{"formula": "amorphous InGaZnO4 of low density (5.24 g/cm³)", "case": "metal with a share of the trapped electrons at an O vacancy (charge 0)", "xc": "r2SCAN", "remark": "such values missed their lab check; a learned potential made the glass; some sites aren't minima in HSE06; some sites include a lasting rearrangement of the glass", "mean abs(C_Q) of ⁷¹Ga for 26 sites with Ga as that atom [MHz]": 20.3, "⁷¹Ga nuclear quadrupole coupling constant C_Q (smallest absolute value, 26 sites with Ga in that position) [MHz]": 9.5, "maximum magnitude of C_Q(⁷¹Ga) over 26 such Ga sites [MHz]": 36.5, "1σ width of the distribution of ⁷¹Ga quadrupolar coupling magnitudes C_Q over 26 sites where that atom is gallium [MHz]": 7.3}
{"formula": "amorphous mixed oxide of indium, gallium and zinc in the atomic proportions 2:1:1", "case": "metal with a share of the trapped electrons at an O vacancy (charge 0)", "xc": "HSE06 on r2SCAN geometries", "remark": "such values missed their lab check; a learned potential made the glass; some sites may ionize in a larger cell", "maximum magnitude of C_Q(⁷¹Ga) over 21 such Ga sites [MHz]": 32.9, "1σ width of the distribution of ⁷¹Ga quadrupolar coupling magnitudes C_Q over 21 sites where that atom is gallium [MHz]": 5.4, "mean absolute ⁷¹Ga quadrupolar coupling constant C_Q for the 18 GaO_3 sites [MHz]": 20.7, "mean absolute ⁷¹Ga quadrupolar coupling constant C_Q for the 3 GaO_4 sites [MHz]": 17.2}
{"formula": "amorphous Ga-Zn oxide (Ga:Zn = 2:1)", "case": "nearest metal to an H on metal at an O vacancy holding one H (charge -1; with two electrons trapped on metals)", "xc": "r2SCAN", "remark": "such values missed their lab check; a learned potential made the glass; some sites may ionize in a larger cell; some sites include a lasting rearrangement of the glass", "mean abs(C_Q) of ⁷¹Ga for 20 sites with Ga as that atom [MHz]": 20.3, "⁷¹Ga nuclear quadrupole coupling constant C_Q (smallest absolute value, 20 sites with Ga in that position) [MHz]": 7.6, "maximum magnitude of C_Q(⁷¹Ga) over 20 such Ga sites [MHz]": 39.8, "1σ width of the distribution of ⁷¹Ga quadrupolar coupling magnitudes C_Q over 20 sites where that atom is gallium [MHz]": 8.3, "mean magnitude of the ⁷¹Ga quadrupole coupling constant C_Q over the 11 sites bonded to 3 O and 1 H [MHz]": 21.1, "mean magnitude of the ⁷¹Ga quadrupole coupling constant C_Q over the 9 sites bonded to 4 O and 1 H [MHz]": 19.5}
{"formula": "a-GaZnO (Ga:Zn = 1:1)", "case": "nearest metal to an H on metal at interstitial H (charge -1)", "xc": "HSE06 on r2SCAN geometries", "remark": "such values missed their lab check; a learned potential made the glass; some sites include a lasting rearrangement of the glass; most sites probably have a lower form", "mean abs(C_Q) of ⁷¹Ga for 9 sites with Ga as that atom [MHz]": 26.8, "⁷¹Ga nuclear quadrupole coupling constant C_Q (smallest absolute value, 9 sites with Ga in that position) [MHz]": 13.6, "maximum magnitude of C_Q(⁷¹Ga) over 9 such Ga sites [MHz]": 39.2, "1σ width of the distribution of ⁷¹Ga quadrupolar coupling magnitudes C_Q over 9 sites where that atom is gallium [MHz]": 10.2}
{"formula": "amorphous mixed oxide of indium, gallium and zinc in the atomic proportions 3:2:1", "case": "metal with a share of the trapped electrons at an O vacancy holding one H (charge -1; with two electrons trapped on metals)", "xc": "r2SCAN", "remark": "such values missed their lab check; a learned potential made the glass; most sites may ionize in a larger cell; some sites include a lasting rearrangement of the glass; most sites are probably less stable than at charge +1", "mean abs(C_Q) of ⁷¹Ga for 18 sites with Ga as that atom [MHz]": 23.2, "⁷¹Ga nuclear quadrupole coupling constant C_Q (smallest absolute value, 18 sites with Ga in that position) [MHz]": 5.9, "maximum magnitude of C_Q(⁷¹Ga) over 18 such Ga sites [MHz]": 48.3, "1σ width of the distribution of ⁷¹Ga quadrupolar coupling magnitudes C_Q over 18 sites where that atom is gallium [MHz]": 11.7, "mean absolute ⁷¹Ga quadrupolar coupling constant C_Q for the 13 GaO_3 sites [MHz]": 24.3, "mean absolute ⁷¹Ga quadrupolar coupling constant C_Q for the 3 GaO_4 sites [MHz]": 11.2}
{"formula": "a-GaZnO (Ga:Zn = 1:5)", "case": "nearest metal to an H on metal at an O vacancy holding one H (charge +1)", "xc": "r2SCAN", "remark": "such values missed their lab check; a learned potential made the glass; some sites include a lasting rearrangement of the glass", "maximum magnitude of C_Q(⁷¹Ga) over 10 such Ga sites [MHz]": 29.0, "1σ width of the distribution of ⁷¹Ga quadrupolar coupling magnitudes C_Q over 10 sites where that atom is gallium [MHz]": 7.2}
{"formula": "amorphous mixed oxide of indium, gallium and zinc in the atomic proportions 1:4:1", "case": "metal with a share of the trapped electrons at an O vacancy holding one H (charge -1; with two electrons trapped on metals)", "xc": "LAK on r2SCAN geometries", "remark": "such values missed their lab check; a learned potential made the glass; some sites may ionize in a larger cell; some sites include a lasting rearrangement of the glass; most sites are probably less stable than at charge +1", "maximum magnitude of C_Q(⁷¹Ga) over 31 such Ga sites [MHz]": 45.8, "1σ width of the distribution of ⁷¹Ga quadrupolar coupling magnitudes C_Q over 31 sites where that atom is gallium [MHz]": 9.4, "mean absolute ⁷¹Ga quadrupolar coupling constant C_Q for the 23 GaO_3 sites [MHz]": 25.2, "mean absolute ⁷¹Ga quadrupolar coupling constant C_Q for the 4 GaO_4 sites [MHz]": 20.9}